BeZn2Se3 in P3m1, at 1 GPa by HISS => volume per atom 21 Å^3/atom
BaSr5SSe3Te2 in Cm, -0.8% uniaxial strain along [100] by DFT (PBEsol) => volume per atom 32 Å^3/atom